DFT results

Within r2SCAN and r2SCAN+rVV10, Tl3SbS3 in R3m (remark: signs depend on the cell's orientation) is found to have an ionic part of the EO coefficient r51 of 1.46 pm/V, an ionic part of the EO coefficient r33 of 0.22 pm/V, an ionic part of the EO coefficient r13 of 0.85 pm/V and an ionic part of the EO coefficient r22 of -0.05 pm/V. CaSnSe3 in R-3 (at 600 K) was studied in r2SCAN+rVV10, where its phonon thermal conductivity in the a direction inside one 100 nm grain equals 1.1 W/m·K, its κL along b in a single 100 nm grain equals 1.1 W/m·K and its lattice thermal conductivity κL of an individual 100 nm crystallite along the c axis equals 0.99 W/m·K. hP12-tungsten diboride in P63/mmc, No. 194 was studied in PBEsol with spin–orbit coupling, where its square root of the mean-square Fermi velocity equals 0.64 ×10⁶ m/s, its Allen–Dynes logarithmically averaged phonon energy equals 30 meV, its ħω̄_2 equals 47 meV, its product λ⟨ω²⟩ of electron-phonon coupling strength and mean-square phonon energy equals 800 meV², its median phonon energy weighted by α²F(ω)/ω equals 21 meV and its high-energy cut-off of the phonon spectrum equals 120 meV. tetragonal Ag2MnSnS4 in I-4, No. 82 (300 K) was studied in r²SCAN, where its κ_lat equals 0.78 W/m·K, its isotope-pure lattice thermal conductivity (LTC) equals 0.78 W/m·K, its lattice thermal conductivity including grain-boundary scattering (100 nm grains) equals 0.60 W/m·K, its phononic thermal diffusivity equals 0.48 mm²/s, its isochoric heat capacity Cv equals 1.62 MJ/(m³ K) and its specific-heat-weighted anharmonic phonon linewidth in percent of frequency equals 4.3. Within HSE06 with spin–orbit coupling, omeiite (OsAs2) is found to have a σa/τ (undoped, 600 K) of 0.00013 ×10¹⁸ per Ω m s, a σa/τ (undoped, 900 K) of 0.011 ×10¹⁸ per Ω m s, a relaxation-time-normalized electrical conductivity of the undoped crystal parallel to the b axis at 600 K of 6e-05 ×10¹⁸ per Ω m s, a relaxation-time-normalized electrical conductivity of the undoped crystal parallel to the b axis at 900 K of 0.0066 ×10¹⁸ per Ω m s, an intrinsic electrical conductivity in the c direction divided by the relaxation time at 600 K of 0.00012 ×10¹⁸ per Ω m s and an intrinsic electrical conductivity in the c direction divided by the relaxation time at 900 K of 0.012 ×10¹⁸ per Ω m s. hexagonal CrNb4S8 in P63/mmc, No. 194 was studied in r²SCAN, where its average Cr vibrational frequency ωav equals 221 cm⁻¹, its average Nb vibrational frequency ωav equals 213 cm⁻¹ and its average S vibrational frequency ωav equals 301 cm⁻¹. orthorhombic BeGeAsP in I212121, No. 24 was studied in r2SCAN with spin–orbit coupling (remark: The undoped crystal's own electrons and holes change the coefficient by 10 μV/K or more up to 10¹⁸ per cm³ at 900 K, and the second set's often at heavier doping and lower temperature too. Those values hang on the gap, and on giving electrons and holes the same relaxation time. r2SCAN usually makes a gap too narrow. HSE06 gives these bands a gap of 1.32 eV), where its thermopower of the undoped material at 600 K assuming DOS-proportional scattering equals 46 uV/K and its thermopower of the undoped material at 900 K assuming DOS-proportional scattering equals 11 uV/K. Within r²SCAN, chalcopyrite BeSnP2 is found to have a hull distance of 5 meV/atom, a cohesive energy of 3.75 eV per atom, a calculated density of 3.96 g cm⁻³ and a formation energy with SOC of -0.294 eV per atom. orthorhombic NaHoGeO4 in Pnma, No. 62 (300 K) was studied in r²SCAN, where its third- to second-order force ratio F3/F2 in percent at classical thermal displacements equals 16, its percentage share of four-phonon interactions in the scattering of heat-conducting phonons equals 5 and its Wigner coherence term as a percentage of total κL equals 6. orthorhombic nickel orthoarsenate was studied in r2SCAN+U, where its cV(298 K) equals 0.519 kJ/(kg K). LaAuGe in P63mc was studied in r2SCAN with spin–orbit coupling (remark: The undoped crystal's own electrons and holes change the coefficient by 10 μV/K or more up to 10²⁰ per cm³ at 300 K, up to 10²⁰ at 600 K and up to 10²¹ at 900 K, and the second set's often at heavier doping and lower temperature too. Those values, of which some even have their sign reversed, hang on the overlap, and on giving electrons and holes the same relaxation time. r2SCAN can close a real gap), where its ratio of electrical conductivity to relaxation time at 300 K without doping equals 51 ×10¹⁸ per Ω m s, its ratio of electrical conductivity to relaxation time at 600 K without doping equals 54 ×10¹⁸ per Ω m s and its ratio of electrical conductivity to relaxation time at 900 K without doping equals 58 ×10¹⁸ per Ω m s. Within r2SCAN+U, tetragonal MnCrAsO6 in P42nm, No. 102 is found to have a percentage change in lattice constant a for a volume change of 1% of 0.38 and a percentage change in lattice constant c for a volume change of 1% of 0.24.